Mn3AsTe2 in R-3m, no. 166
functional: r²SCAN
magnetic moment per atom: 0.67 μ_B/atom

3R-ZrCl2
functional: r2SCAN+D3
magnetic moment per atom: 0.00 μ_B/atom

Cu2MnCl4 in Cmmm, no. 65
functional: r²SCAN
magnetic moment per atom: 0.00 μ_B/atom

Cs2TcF6 in P-3m1, no. 164
functional: r²SCAN
magnetic moment per atom: 0.00 μ_B/atom

Ba4Sr2Ta2O11 in Amm2, no. 38
functional: HSE
magnetic moment per atom: 0.00 μ_B/atom

β-HfMo2O8 in C2/c
functional: r²SCAN
magnetic moment per atom: 0.00 μ_B/atom

LiCrMoCl7 in P2/c, no. 13
functional: r²SCAN
magnetic moment per atom: 0.30 μ_B/atom

MgIrGa in I4mm, no. 107
functional: r²SCAN
magnetic moment per atom: 0.00 μ_B/atom